Computed values

monoclinic ZrO2 (space group P21/c), interstitial C, net spin 0 μB at charge 0 and 1 μB at charge -1, in a metastable form at charge 0 by HISS (remark: one charge is never the lowest (negative U); a lower electronic state was found; the host also self-traps holes; such barriers missed their lab check, and real ones can be far lower) → hole capture barrier from Marcus theory (initial charge state -1) 1.21 eV
diamond-cubic Ge (space group Fd-3m), N on Ge's site next to Sn on Ge's site, net spin 0 μB at charge +1 and 1 μB at charge 0 by HSE06 (remark: such barriers missed their lab check, and real ones can be far lower) → Eb (Marcus), electron capture, q = +1 1.29 eV, classical hole capture barrier at charge 0 from the configuration coordinate diagram 0.64 eV, hole capture barrier from Marcus theory (initial charge state 0) 0.79 eV
anatase titanium dioxide, Ti monovacancy (VTi), net spin 1 μB at charge -1 and 0 μB at charge -2, in a metastable form at charge -2 by HSE06 (remark: one charge is never the lowest (negative U); the host also self-traps holes; such barriers missed their lab check, and real ones can be far lower) → hole capture barrier from Marcus theory (initial charge state -2) 0.11 eV
diamond cubic silicon, Sb on a lattice site next to C at an interstitial site (Sb_Si–C_i), net spin 0 μB at charge +1 and 1 μB at charge 0 by HISS (remark: other motions may carry the capture; such barriers missed their lab check, and real ones can be far lower) → Eb (Marcus), electron capture, q = +1 0.23 eV
β-gallium(III) oxide, Ca-for-Ga substitution (CaGa), on the Ga site with 6 O neighbours at a mean 2.00 Å, net spin 1 μB at charge 0 and 0 μB at charge -1 by HSE06 (remark: from an extrapolated curve; such barriers missed their lab check, and real ones can be far lower) → Eb (Marcus), electron capture, q = 0 1.22 eV
bixbyite indium(III) oxide, Zn-for-In substitution next to H at an interstitial site (Zn_In–H_i), on the In site with 6 O neighbours at a mean 2.19 Å, net spin 1 μB at charge +1 and 0 μB at charge 0, in a metastable form at charge +1 by HISS (remark: the carrier changes its orbital on the way; the host also self-traps holes; such barriers missed their lab check, and real ones can be far lower) → hole capture barrier from Marcus theory (initial charge state 0) 0.04 eV
beta-silicon nitride (space group P6_3/m, hexagonal), C-for-Si substitution next to a C-for-Si substitution (CSi–CSi), net spin 0 μB at charge -2 and 1 μB at charge -3, in a metastable form at charge -2 by r2SCAN (remark: it has rearranged away from the named sites; one charge is never the lowest (negative U); other motions may carry the capture; the carrier changes its orbital on the way; one vibration describes it poorly; such barriers missed their lab check, and real ones can be far lower) → hole capture barrier from Marcus theory (initial charge state -3) 0.09 eV
ordered Hf0.5Zr0.5O2 (space group Pc, monoclinic), C-for-O substitution (CO), on the O site with 2 Hf + 2 Zr neighbours at a mean 2.19 Å, net spin 0 μB at charge +2 and 1 μB at charge +1, in a metastable form at charge +2 by r2SCAN (remark: one charge is never the lowest (negative U); such barriers missed their lab check, and real ones can be far lower) → Eb (Marcus), electron capture, q = +2 0.32 eV
sapphire (aluminum oxide), Cu-for-Al substitution (CuAl), net spin 1 μB at charge +1 and 2 μB at charge 0 by HSE06 (remark: from an extrapolated curve; such barriers missed their lab check, and real ones can be far lower) → hole capture barrier from Marcus theory (initial charge state 0) 0.09 eV
4H-silicon carbide, Be-for-Si substitution next to a Mg-for-Si substitution (BeSi–MgSi), on the quasi-cubic site of Si and the quasi-cubic site of Si, net spin 0 μB at charge -2 and 1 μB at charge -3, in a metastable form at charge -3 by r2SCAN (remark: the spin is unsure; the pair isn't bound at some charges; other motions may carry the capture; such barriers missed their lab check, and real ones can be far lower) → hole capture barrier from Marcus theory (initial charge state -3) 0.87 eV
diamond (carbon), Pt on a lattice site (PtC), net spin 0 μB at charge 0 and 1 μB at charge -1, in a metastable form at charge -1 by r2SCAN (remark: the spin is unsure; such barriers missed their lab check, and real ones can be far lower) → Eb (Marcus), electron capture, q = 0 1.07 eV
cubic yttria, native O interstitial (O_i), net spin 0 μB at charge +2 and 1 μB at charge +1 by HISS (remark: other motions may carry the capture; the carrier changes its orbital on the way; one vibration describes it poorly; from an extrapolated curve; such barriers missed their lab check, and real ones can be far lower) → Eb (Marcus), electron capture, q = +2 0.18 eV